Simulation summary

With BEEF-vdW, we obtain for Ag substituting for Rh (next to 6 Sc and 2 Zr) in Sc5ZrRh6 (space group C2/m) (1 in 18) (remark: doubtful: it includes the strain energy of another functional's geometry) a substitution energy of 1.89 eV.
With DFT (PBEsol), we obtain for an Al_Ge center (next to 4 Ge and 4 Zr) in ZrAuGe2 (space group P4/nmm, tetragonal) (1 in every 16 substituted) a substitution energy of 0.07 eV.